bare, unpassivated (110) NiAl, surface Ni atom (bonded to 6 Al and 4 Ni, and to Si of the adsorbate; 0.1 Å below the adsorbate-free surface's top heavy atom) beside reacted SiCl4 (split into Cl3Si (on Al and Ni) and Cl (on Al and Ni)), coverage 1.08 per nm² / r2SCAN+rVV10 (remark: other products may be lower) / min. Ni-Al bond distance 2.42 Å / length of the longest nickel–aluminum bond 2.50 Å / shortest Ni–Ni bond 2.80 Å / maximum Ni–Ni bond length 2.97 Å / substrate–adsorbate bond distance d(Ni–Si) 2.18 Å
the first intermediate in the aqueous cleavage of the Si-Si bond of SiH2(OH)-SiF3 (a cluster model of silicon) by water, 3 further explicit waters, in pure water, associative path; at this point: adduct / ωB97M-V/SMD//B3LYP-D4 / Si-Si Wiberg bond order (bond to the leaving group) 0.80 / IAO net charge q(Si) of the central atom 0.91 e / leaving-silicon IAO charge 1.54 e
Si(100)-(2×1):F with one F on each dimer atom, etch step (*Ge)2(*GeF)SiF → the surface without it + SiF2(g) (SiF2 leaving, with its neighbour's F; Ge in place of three of the site's Si neighbours), 1.18 nm² cell / r2SCAN+rVV10 (remark: the saddle covers only part of the step) / zero-point-energy contribution to the activation barrier -0.06 eV
bixbyite diindium trioxide, vanadium replacing indium, C2-symmetric In site, charge +2 / DFT-r2SCAN / V off-site displacement Δr 0.13 Å
monoclinic HfO2(001) film on an amorphous SiO2 substrate, O atom (bonded to 4 Hf at 2.07 to 2.79 Å; 1.9 Å from the defect's centre; 2.2 Å into the monoclinic HfO2 from the interface) at an O vacancy (charge +2; 1.5 Å into the monoclinic HfO2 from the interface) in a stack / PBEsol ΔSCF on HSE06 geometries (remark: atoms' shifts narrowly missed their lab check; one small model of the interface) / O 1s core-level shift relative to the same atom in the defect-free structure 0.90 eV / initial-state O 1s binding energy shift relative to the same atom in the defect-free structure 1.00 eV / O 1s ΔBE, final-state part (with defect minus without, same atom) -0.10 eV
Ta3O8 in Pmma / r2SCAN+rVV10//rev-vdW-DF2 (remark: not checked against measurements; open d shells are described poorly without a U) / ΔHf(298 K) from Ta(s) and O2(g, 1 bar), harmonic approximation -2.878 eV/atom
S substituting for Si at the metastable form of the coincidence interface of C54 TiSi2(001) with N-terminated wurtzite AlN(000-1), one solute atom per 0.79 nm², matched at 4:9 surface cells, rotated by 0.1°, AlN strained by 2.5% and 1.9%, with a the shortest axis and c the longest / DFT-r2SCAN (remark: not checked against measurements; an idealized interface, with no sites tried inside the AlN; the clean interface may be only metastable; the conductor would break within itself first) / fracture-surface segregation energy of a substitutional solute relative to bulk TiSi2, solute on the TiSi2 side (negative if bound) -2.34 eV
isolated W adatom on 1 ML pseudomorphic Ag/W(110) / transition-state theory on RPBE with r2SCAN+rVV10's prefactor (remark: not checked against measurements; the clean slab's structure differs between functionals; the added element's arrangement is assumed; the prefactor is assumed, and may be tenfold off) / exchange frequency per pathway with a surface atom at 25 °C 580000 s⁻¹ / exchange frequency per pathway with a surface atom at 100 °C 1.2e+07 s⁻¹ / exchange frequency per pathway with a surface atom at 250 °C 3.5e+08 s⁻¹ / exchange frequency per pathway with a surface atom at 400 °C 2.3e+09 s⁻¹
rutile germanium(IV) oxide in No. 136, ruthenium replacing germanium, in its lowest form at each charge / DD-r2SCAN (remark: not checked against measurements) / relaxation volume of the defect with charge +1, electron chemical potential at the VBM 4.3 Å3 / relaxation volume in charge state +1 with the Fermi level at the conduction band minimum 12.7 Å3
single Mo adatom on the Ru_0.75In_0.25 top layer of Ru(0001) / DFT-PBEsol (remark: the added element's arrangement is assumed) / shortest adatom–Ru bond length at the global-minimum site 2.33 Å / adatom height at the lowest-energy site, relative to the outermost atom of the clean surface 1.00 Å / QTAIM (Bader) charge at the minimum-energy site 0.40 e / adatom local spin magnetic moment, magnitude, by Hirshfeld analysis at the energetically most favorable site 0.00 Bohr magnetons
polar orthorhombic hafnium(IV) oxide in No. 29, fluorine–vacancy complex (F_O–v_Hf), in its lowest form at each charge / DD-r2SCAN (remark: not checked against measurements) / lowest principal elastic dipole moment at charge -1 and EF = Ev (positive sign: defect expands the lattice) -1.9 eV / intermediate principal value of the elastic dipole tensor (positive = expansive) for charge state -1, Fermi level at the VBM 7.7 eV / maximum eigenvalue of the elastic dipole tensor Pij for q = -1 and EF = E_VBM (positive = expansive) 15.1 eV
RuCl4 adsorbate on Ru/Si-terminated RuSi(110) in the CsCl structure / r2SCAN+rVV10//rev-vdW-DF2 (remark: the same calculation in rev-vdW-DF2 missed its lab check; may be bound too weakly, as this method favours another spin) / Ead (negative = bound) -4.60 eV / formation energy (reference species: Ru(s), HCl(g), H2(g)) -2.75 eV
cobalt monoaluminide in No. 221, F bound to the Co vacancy, F next to 1 Co and 4 Al, including the vacancy's formation, F taken from F2 gas, removed Co referred to the pure element / PBEsol on rescaled r2SCAN geometries (remark: not checked against measurements; run without spin, though r2SCAN would give the crystal moments) / solution energy E_sol excluding zero-point energy -0.31 eV / heat of solution with the ZPE correction calculated in r2SCAN -0.30 eV
niobium monoarsenide in No. 109, unsupported 1.77-nm-thick nanosheet with (001) faces, made, 12 atomic layers, unlike faces with the top one Nb-terminated, with 8.3 H atoms/nm² adsorbed in an ordered layer on the top face, 300 K, current along the more conductive in-plane <100> axis / DFT-r2SCAN (remark: not checked against measurements; magnetic here, unlike the bulk, perhaps spuriously; functionals differ widely on its moments) / ballistic conductance per unit width for a Fermi level shift of -0.2 eV 8.83 G₀/nm / ballistic conductance per unit width for a Fermi level shift of -0.1 eV 7.68 G₀/nm / ballistic conductance per unit width for a Fermi level shift of +0.1 eV 4.97 G₀/nm / ballistic conductance per unit width for a Fermi level shift of +0.2 eV 4.87 G₀/nm
(Mg, Si) co-doped layered hexagonal GaN with 12.5% Mg and 12.5% Si on the cation sites, layers held flat, stress-free, one quasi-random Ga36Mg6Si6N48 cell / r2SCAN+rVV10 / average QTAIM atomic charge of Ga 1.70 e / average QTAIM atomic charge of Si 3.12 e / average QTAIM atomic charge of Mg 1.71 e / average QTAIM atomic charge of N -1.88 e
cleavage of the SnH2Cl–Cl bond in gas-phase SnH2Cl2 / r2SCAN-D4//ωB97X-D3(BJ) (remark: not checked against measurements) / BDE at 0 K 3.84 eV
gas-phase reaction HfCpCl3 + Si(CH3)(OSiH3)3 → Hf(CH3)CpCl2 + SiCl(OSiH3)3, second reactant: a molecular model of a methyl; surface modeled: a low-k organosilicate / CCSD(T)//ωB97X-D3(BJ) (remark: not checked against measurements) / enthalpy of reaction at 298 K 99.5 kJ mol⁻¹
La-doped HfO2/SiO2 on Si(001), mean line of the regular O atoms inside the amorphous SiO2 on the channel's upper face in a stack / r2SCAN ΔSCF on HSE06 geometries (remark: one small model of the interface) / O 1s BE (vs. Si VBM, calibrated to one measured peak) 532.43 eV
Al(CH3)2Cl adsorbed on the Mo(111) surface / RPBE//rev-vdW-DF2 (remark: the same calculation in rev-vdW-DF2 missed its lab check on binding energies) / Gibbs adsorption energy within the harmonic approximation at 200 °C and 10 Pa -0.69 eV / Gibbs adsorption energy within the harmonic approximation at 300 °C and 10 Pa -0.39 eV / Gibbs adsorption energy within the harmonic approximation at 400 °C and 10 Pa -0.10 eV
aqueous equilibrium [Sb(OH)4]⁻ + C6H6O2 ⇌ [Sb(C6H4O2)(OH)2]⁻ + 2 H2O, ligand, in any protonation state: catecholate / r2SCAN-D4/SMD//B3LYP-D4 with no outer waters (remark: not checked against measurements, and ωB97M-V/SMD's mean absolute error on binding constants is 8.1 log units) / log K at 25 °C 10.2
gas-phase reaction [AlH2(vinyl)]2 → 2 AlH2(vinyl) / CCSD(T)//PBE0-D3(BJ) (remark: not checked against measurements) / ΔH_diss(298 K) 133.6 kJ mol⁻¹
clean Rh(111), N atom (in C6H14NSi; bonded to 2 C and Si) of reacted SiH3(NiPr2) (split into C6H14NSi (on Rh) and 3 × H (on Rh)), coverage 1.01 per nm² / RPBE ΔSCF on r2SCAN+rVV10 geometries (remark: not checked against measurements; other products may be lower) / N 1s binding energy shift relative to N bonded to 2 C and Si in gas-phase SiH3(NiPr2), with the work function of the adsorbate-free surface added -0.73 eV
gas-phase reaction Zr(MeCp)I3 → Zr(MeCp)I2 + I / PBE0-D3(BJ) / Zr-L bond length in the reactant (L = leaving ligand, bound through I) 2.731 Å / total Wiberg-Mayer bond order to the leaving ligand 1.04 / compliance-based force constant of the bond that breaks 144 N/m / total Bader charge of the departing ligand in the reactant complex -0.55 e / ΔE_elec for dissociation into unrelaxed fragments 375 kJ mol⁻¹
dichloro(tetramethylethylenediamine)cobalt adsorbed on α-cristobalite SiO2(101) with 4.9 single silanols per nm², coverage 0.61 per nm², intact / RPBE-D3//r2SCAN+rVV10 (remark: the same calculation in r2SCAN+rVV10 missed its lab check) / energy of adsorption, negative when adsorption is favorable -1.15 eV
Ti3SiC2 in P63/mmc, Co migration by the vacancy mechanism, on Si's site, paired with a vacancy of Si / PBEsol on r2SCAN geometries (remark: not checked against measurements; a lower path may be missing; activation energies built on it missed their lab check) / in-plane migration barrier, (001) plane 0.89 eV / maximum saddle-point energy of the dopant-moving jumps, with the lowest dopant–vacancy pair as zero 0.55 eV
ZrSiO4 in I41/amd, vacancy of Si, charge -1, spin 1/2, about C1 symmetry, nucleus: Zr with 8 O at 2.10 to 2.28 Å, 3.1 Å from the atom with the most spin / DD-PBE0 on HSE06 geometries (remark: the state is in doubt; the isotropic part lacks core polarization) / ⁹¹Zr dipolar hyperfine term T (A∥ = a_iso + 2T) -0.60 MHz
gas-phase dissociative ionization e⁻ + MoO(NMe2)2 → Mo(NMe2)2 + O⁺ + 2 e⁻ / PBE0-D3(BJ)//ωB97X-D3(BJ) (remark: not checked against measurements) / thermodynamic energy threshold E_thr at 0 K 20.25 eV
electron-induced dipolar dissociation of gaseous GeHFCl into H⁻ and GeFCl⁺ / CCSD(T)//ωB97X-D3(BJ) (remark: not checked against measurements) / thermodynamic energy threshold E_thr at 0 K 11.20 eV
TiN(111), with a full layer of O in the places of the next N, after adsorbing 12.9 F per nm², removal of one surface atom as TiF4(g), 0.93 nm² cell / rev-vdW-DF2//r2SCAN+rVV10 (remark: not checked against measurements; a rebuilt layer, which a real surface needn't reach; an upper bound) / E_rem, lowest value among the sites found, any ligands sourced from the surface 1.61 eV
SrNi4Sn2 in No. 140, r2SCAN structure / DFT-HSE06 / average Fermi velocity 4.94 ×10⁵ m/s
gaseous Ir(OAc)2, name: bis(acetato)iridium / binary-encounter-Bethe (BEB) theory on Hartree-Fock orbitals with an ωB97M-V threshold (remark: not checked against measurements; Hartree-Fock's electronic state may differ from DFT's) / total electron impact ionisation cross-section at 10 eV 0.149 Å² / total electron impact ionisation cross-section at 12 eV 0.559 Å² / total electron impact ionisation cross-section at 15 eV 1.74 Å² / total electron impact ionisation cross-section at 20 eV 5.07 Å² / total electron impact ionisation cross-section at 30 eV 11.0 Å² / total electron impact ionisation cross-section at 50 eV 16.6 Å²
Al5Mo in R-3c, off-center Cl on Mo's site / r2SCAN + defect scattering theory (remark: not checked against measurements) / Tr(Δρ0)/(3c) (c → 0) 68.0 μΩ cm per at.% / Δρ0,a/c in the dilute limit 72.3 μΩ cm per at.% / Δρ0,c per at.% in the dilute limit 59.2 μΩ cm per at.%